Simulation summary

| formula | symmetry | functional | remark | heat of formation [eV per atom] | measured |
|---|---|---|---|---|---|
| LaAuSn | P63mc | DFT-HSE06 | - | -0.97 | - |
| BaPd₂Sn | R-3m, No. 166 | WC | doubtful: it includes the strain energy of another functional's geometry | -0.69 | - |
| Ce₂Co₂Si₃Ge₃ | C2, No. 5 | DFT-PBEsol | - | -0.70 | - |
| Ag₂ZnGeS₄ | I-42m, No. 121 | MACE-MPA-0 (machine-learned potential) | - | -0.36 | Ag2ZnGeS4 (phase not stated): formation enthalpy = -449.2 kJ/mol (298.15 K, from equilibrium with GeS, GeS2 and ZnS, extrapolated from about 500 K, EMF of galvanic cells) |
| Y₂ZnAl₃ | P6₃/mmc, No. 194 | DFT (LDA) | - | -0.51 | - |
| Be₃Cd₂STe₄ | Cm, No. 8 | MACE-MPA-0 (machine-learned potential) | - | -0.41 | - |
| RhInSn | Ima2, No. 46 | DFT-r2SCAN | - | -0.38 | - |
| MgTiIrIn | F-43m | DFT-PBEsol | - | -0.41 | - |
| Ag2HgGeTe2Se2 | C2 | PBEsol+D3(BJ) | doubtful: it includes the strain energy of another functional's geometry | -0.02 | - |
| SnGe₂Si₅ | I-42m, No. 121 | vdW-DF-C09 | - | 0.06 | - |
| BaV2O6 | C222 | N12 | - | -2.55 | formation enthalpy = -2282 kJ/mol (298 K) |
| MgIn2ZnF6 | Fm-3m | RPA@r2SCAN | - | -2.56 | - |
| Na2PtS2 | Cmc21 | DFT-PBEsol | - | -0.89 | - |
| Na₂Be₂AsP | Imma, No. 74 | AM05 | doubtful: it includes the strain energy of another functional's geometry | -0.38 | - |
| Ti₄HfC₄ | I4/m, No. 87 | OFR2 | - | -0.99 | - |
| Cd5ZnS2Te4 | P3m1 | PET-OMAD-S (machine-learned potential) | - | -0.44 | - |
| PoTe₃Se₈ | P2/m, No. 10 | rVV10 | - | -0.01 | - |
| Cd₃Zn₂Se₃STe | Cm, No. 8 | optB88-vdW | doubtful: it includes the strain energy of another functional's geometry | -0.61 | - |
| Ta₂SiC | Immm, No. 71 | r2SCAN+SOC | - | -0.21 | - |
| HfNb₃P₂ | I4mm, No. 107 | DFT-PBEsol | - | -0.86 | - |
| NaLiHg₂I₆ | Cm, No. 8 | PET-OMat-S (machine-learned potential) | - | -0.78 | - |
| Ca₂AuZn₂ | Immm, No. 71 | DFT-HSE06 | - | -0.43 | - |
| AgTaO3 | R-3c | DFT-HSE06 | - | -2.12 | - |
| V₆Zn₂C | I4/mmm, No. 139 | DFT-HSE06 | - | -0.19 | - |
| CaCuP | P63/mmc | AM05 | - | -0.87 | - |
| KCsMg₂As₂ | P4mm, No. 99 | PBEsol+D3 | - | -0.79 | - |
| MgTi2Pt3 | P4/mmm | DFT (LDA) | doubtful: it includes the strain energy of another functional's geometry | -0.92 | - |
| ScAl5N6 | P31m | DFT-HSE06 | doubtful: it includes the strain energy of another functional's geometry | -1.58 | - |
| Y₂C₃N₆ | C2/m, No. 12 | DFT (LDA) | doubtful: it includes the strain energy of another functional's geometry | -1.02 | - |
| AgCuCdSiSe4 | I-4 | DFT (LDA) | - | -0.33 | - |
| Hf2C | P-31m | PET-OMAD-S (machine-learned potential) | - | -0.67 | - |
| BaO₃ | Aea2, No. 41 | DFT-HSE06 | - | -1.41 | - |